First-principles data

[PBE0] monoclinic zirconia (P2_1/c), carbon substituting for oxygen next to yttrium substituting for zirconium: binding energy for C_O[+3] + Y_Zr[-1] -> (C_O-Y_Zr)[+2] (> 0 is attractive) = 0.86 eV, binding energy for C_O[+1] + Y_Zr[-1] -> (C_O-Y_Zr)[0] (> 0 is attractive) = 0.47 eV, binding energy for C_O[0] + Y_Zr[-1] -> (C_O-Y_Zr)[-1] (> 0 is attractive) = 0.15 eV, binding energy for C_O[-2] + Y_Zr[-1] -> (C_O-Y_Zr)[-3] (> 0 is attractive) = -0.78 eV
[PBE0] HfZrO4 (Pc), interstitial O next to interstitial O, an ordered alloy: binding energy for O_i[0] + O_i[0] -> (O_i-O_i)[0] (> 0 is attractive) = 0.15 eV
[HSE] GaAs (gallium arsenide), arsenic-on-gallium antisite next to indium substituting for gallium: binding energy for As_Ga[+2] + In_Ga[0] -> (As_Ga-In_Ga)[+2] (> 0 is attractive) = 0.02 eV, binding energy for As_Ga[+1] + In_Ga[0] -> (As_Ga-In_Ga)[+1] (> 0 is attractive) = 0.00 eV, binding energy for As_Ga[0] + In_Ga[0] -> (As_Ga-In_Ga)[0] (> 0 is attractive) = -0.01 eV
[HSE] AlN (aluminum nitride), hafnium substituting for aluminum next to interstitial nitrogen: binding energy for Fermi energy at the valence band edge (> 0 is attractive) = -1.30 eV, binding energy for Fermi energy at mid-gap (> 0 is attractive) = 1.63 eV, binding energy for Fermi energy at the conduction band edge (> 0 is attractive) = 2.14 eV, binding energy for neutral defects (> 0 is attractive) = 3.86 eV
[r²SCAN] diamond (carbon), substitutional germanium next to substitutional silicon: binding energy for Ge_C[0] + Si_C[0] -> (Ge_C-Si_C)[0] (> 0 is attractive) = -2.79 eV
[PBE0] alpha-quartz SiO2 (P3221), Al on Si's site next to interstitial Li (remark: some electrons of Al_Si–Li_i(-2) may be the host's own; the host may rearrange around Li_i(-1)): binding energy for Al_Si[-1] + Li_i[-1] -> (Al_Si-Li_i)[-2] (> 0 is attractive) = -0.48 eV
[r²SCAN] alpha-alumina (R-3c), germanium substituting for aluminum next to hafnium substituting for aluminum: binding energy for Ge_Al[+1] + Hf_Al[+1] -> (Ge_Al-Hf_Al)[+2] (> 0 is attractive) = -0.38 eV, binding energy for Ge_Al[-1] + Hf_Al[+1] -> (Ge_Al-Hf_Al)[0] (> 0 is attractive) = 1.46 eV, binding energy for Ge_Al[-1] + Hf_Al[0] -> (Ge_Al-Hf_Al)[-1] (> 0 is attractive) = 1.48 eV, binding energy for Ge_Al[-1] + Hf_Al[-1] -> (Ge_Al-Hf_Al)[-2] (> 0 is attractive) = 1.98 eV
[PBE0] monoclinic hafnium oxide (P2_1/c), calcium substituting for hafnium next to tungsten substituting for hafnium: binding energy for Ca_Hf[-2] + W_Hf[+2] -> (Ca_Hf-W_Hf)[0] (> 0 is attractive) = 1.22 eV, binding energy for Ca_Hf[-2] + W_Hf[+1] -> (Ca_Hf-W_Hf)[-1] (> 0 is attractive) = 0.68 eV, binding energy for Ca_Hf[-2] + W_Hf[0] -> (Ca_Hf-W_Hf)[-2] (> 0 is attractive) = 0.16 eV, binding energy for Ca_Hf[-2] + W_Hf[-1] -> (Ca_Hf-W_Hf)[-3] (> 0 is attractive) = -0.32 eV